Calculated properties

Task: estimate the DFT-r2SCAN result for a Ga atom (neighbours O at 1.81, 1.87, 1.91 and 1.94 Å; nearest metal Ga at 3.11 Å; 2.3 Å from the defect) at interstitial H (charge 0; as H on metal; nearest metals Ga at 2.0 Å, Ga at 2.1 Å, Ga at 2.3 Å, Ga at 2.5 Å and Ga at 3.0 Å) in amorphous GaZnO_x (Ga/Zn = 5/1) (remark: a learned potential made the glass; this method's Ga and In couplings were 30 to 70% too small in two measured radicals; the isotropic part lacks core polarization; this form is never the stable one in HSE06).
Answer: Fermi contact term of the ⁶⁹Ga nucleus -69.1 MHz, smallest-magnitude principal value of the ⁶⁹Ga hyperfine tensor -66.8 MHz, intermediate-magnitude principal component of the gallium-69 hyperfine interaction -68.6 MHz and principal ⁶⁹Ga HFCC (largest in magnitude) -72.0 MHz

Task: estimate the r2SCAN on HSE06 geometries result for a defect pair of a missing nitrogen atom and substitutional iron on the gallium site in wurtzite GaN (P6_3mc, #186) (charge +2, spin 2, about Cs symmetry, nucleus: Ga with 4 N at 1.94 to 1.97 Å, 3.03 Å from the atom with the most spin, mean of 2 alike) (remark: the isotropic part lacks core polarization; in a test radical the isotropic part was over 25% off the all-electron value).
Answer: A_iso(⁶⁹Ga) 8.44 MHz and axial hyperfine coupling constant b of ⁶⁹Ga (with A∥ = a + 2b) 1.17 MHz

Q: What does ωB97M-V//r2SCAN+rVV10 give for the etch step (*O)2SiF2 + HCl(g) → (*O)SiClF2 + *OH (HCl breaking the Si-O back bond; once the site has reacted with 1 HF) on amorphous SiO2 with a surface OH concentration of 4.1 × 10¹⁴ cm⁻² (four-coordinate silicon site, initial bond distances 1.57 and 1.57 Å to fluorine, 1.61 and 1.61 Å to oxygen, 1.45 nm² cell) (remark: r2SCAN+rVV10 missed its lab check on barriers; one patch of a glass that a learned potential made; one site of one small amorphous model; the surface is metastable, as it has a lower form)?
A: The activation energy from the adsorbed state is 1.39 eV, the transition-state energy relative to the separated reactants is 0.97 eV and the reverse barrier is 0.95 eV.

Q: What does LC-ωPBE-D3(BJ)/SMD//B3LYP-D4 give for HF attack on a Ga(OH)2(H2O)-PH2 cluster representing GaP with Ga–P bond rupture in aqueous medium (2 additional explicit waters, etchant concentration 1 mol/L, via initial coordination of the entering group to the metal) (remark: this method missed its lab check; includes the metal's uptake of water; the metal may hold too few waters)?
A: The complexation free energy at 25 °C (reactant complex minus separated reactants) is -7.7 kJ/mol, the Gibbs energy of the first transition state relative to the separated reactants (Ga-F forms, Ga-O breaks and 2 H transfers, 25 °C) is 31.9 kJ/mol, the ΔG(INT1) at 25 °C relative to separated reactants (scissile bond intact, incoming non-water ligand coordinated to the metal) is -21.1 kJ/mol, the G(TS2) − G(separated reactants) for H transfer at 25 °C is 32.9 kJ/mol, the Gibbs free energy of the second intermediate (bond intact, new non-water ligand on the metal) relative to the separated reactants at 25 °C is -11.8 kJ/mol and the ΔGPC relative to isolated reactants (T = 25 °C) is -28.2 kJ/mol.

Task: estimate the r2SCAN + T-matrix and Boltzmann transport result for substitutional erbium on the indium site in bixbyite In2O3 (Ia-3, #206) (In position of site symmetry C2, charge state 0, defect density 1E20/cm³) (remark: this method missed its lab check).
Answer: mean phonon-defect scattering rate τ⁻¹ at a frequency of 0.5 THz 0.0052 ns⁻¹, mean phonon-defect scattering rate τ⁻¹ at a frequency of 1 THz 0.095 ns⁻¹, mean phonon-defect scattering rate τ⁻¹ at a frequency of 1.5 THz 0.62 ns⁻¹, mean phonon-defect scattering rate τ⁻¹ at a frequency of 2 THz 2.9 ns⁻¹, mean phonon-defect scattering rate τ⁻¹ at a frequency of 3 THz 20 ns⁻¹ and mean phonon-defect scattering rate τ⁻¹ at a frequency of 4 THz 23 ns⁻¹

Q: What does rev-vdW-DF2 on r2SCAN+rVV10 geometries give for the reaction B-N + H2 → B-H + H-N of one molecule with one B-N bond in amorphous SiBCN with 8% H (modelled as Si28B24N54C8H10) (at one 1.44 Å bond picked for a low product, with the attacked B bonded to 2 N and 1 C, and the leaving N to 1 H and 2 B at angles of 104° and 114° to the bond) (remark: barely checked against measurements; the glass is a bond-switching model; this glass's gap and easiest reactions may be those of defects; probably about 0.2 eV too low, to judge by coupled cluster on molecules; a higher saddle may lie on the way)?
A: The relative TS energy ΔETS (w.r.t. the gas-phase reactant and guest-free glass) is 1.48 eV and the activation energy relative to the molecule's lowest-energy state next to the bond is 1.42 eV.

Q: What does r2SCAN+rVV10 give for a wurtzite-phase Al0.67Sc0.33N (0001) layer between two grounded Ti-terminated TiN (111) contacts (monodomain film with 16 cation planes and abrupt contacts, minority cation ordered in zigzag chains, mismatch taken up by straining the rocksalt TiN, contact at the tail end of P) (remark: not checked against measurements; the electrode is strained by up to 5.6%)?
A: The vertical distance between the outermost film cations and the electrode's surface plane is 2.46 angstrom, the buckling of the first electrode layer is 0.09 angstrom, the σ_Bader (electrode half next to the interface) is 5.86 e/nm², the average net Bader charge of the outermost N in the film is -2.18 e and the maximum height of the film's N atoms above its outermost cation plane is 0.85 angstrom.

Task: estimate the r2SCAN+rVV10 result for one Ru atom on free-standing monolayer 1T-HfS2 with two S vacancies, one in each face and as close as they can be (at the transition state for passing through) (remark: the spin state depends on the k-mesh).
Answer: μ_Ru (Hirshfeld) 0.00 μB and net spin magnetization 0 μB

Task: estimate the r2SCAN on r2SCAN+rVV10 geometries result for a C atom (bonded to 3 H and Al, and to Hf of the surface) of intact adsorbed AlMe3 on HfO2 (amorphous, 6.7 surface OH per nm²) (θ = 0.84 nm⁻²) (remark: one small patch, and a learned potential made the glass; a bond of the surface opens).
Answer: C Bader charge (ground state) -0.73 e, final-state Bader charge of C, including the core-hole charge -1.37 e and core-hole-induced increase in the adsorbate's Bader electron count (overestimates CT) 0.14

Task: estimate the DD-r2SCAN result for the beryllium interstitial in diamond cubic Si (ground-state configuration in each charge state).
Answer: elastic dipole P at charge +2, Fermi level at the valence band maximum, with Pij = P δij (positive for expansion of the host) 2.4 eV

Q: What does scalar-relativistic r2SCAN give for a neutral H atom interacting with a neutral Ti atom in vacuum (ΔE = E_pair − ΣE_atom, lowest electronic state identified) (remark: not checked against measurements)?
A: The potential energy of interaction with the atoms 0.25 Å apart is 372.6 eV and the potential energy of interaction with the atoms 0.3 Å apart is 256.3 eV.

Task: estimate the DFT-r2SCAN result for substitutional Al on the Pt site at the (111) intrinsic stacking fault in Pt (Fm-3m, #225) (remark: this method missed its lab check).
Answer: Δγ per 1% of sites (dilute random solution estimate) -3.5 mJ/m²